First-principles data

Q: What does r2SCAN give for ordered Al0.5Ga0.5N in P3m1, no. 156 (under 3 GPa)?
A: The V/N is 10.8 Å³ per atom.

Task: estimate the HSE06 result for Fe7InN2 (iron indium nitride) in Fm-3m, no. 225 (under biaxial strain of +0.75% in the (001) plane).
Answer: density of states within about 0.2 eV of the Fermi energy 0.266 states/eV per atom, spin polarisation of the electronic states near the Fermi level -33.11 % and maximum local spin moment 3.137 Bohr magnetons